Simulation summary

Within r²SCAN, CaNiAl₄ [No. 51] is found to have a Ni 3d orbital occupancy per atom of 8.9, a band center ε_3d − EF of occupied Ni states of -3.05 eV, an Al 3p orbital occupancy per atom of 2.4 and a band center ε_3p − EF of occupied Al states of -3.79 eV.

Within r²SCAN, Ti₂Co₃Zn₂ [No. 166] is found to have a resistivity–mean free path product along the worst axis of 17.4 ×10⁻¹⁶ Ω m².

Ba₂Cu₃O₆ [No. 10] was studied in r²SCAN, where its effective mass of holes in a direction inclined at 10° to [101] equals 1.8 m₀ and its effective mass of holes in a direction inclined at 16° to [101̄] equals 6.5 m₀.

Within r²SCAN+rVV10, Y₃Ag₃HfTe₈ [No. 166] is found to have a compression modulus of 48 GPa.